DFT results

compound & space group & functional & computed electronic band gap [eV] \\
\hline
ZnC4H2O4·2H2O & Cc & hybrid DFT (HSE06) & 5.0 \\
hexagonal Al3BC & P63cm & DFT (r2SCAN) & 0.7 \\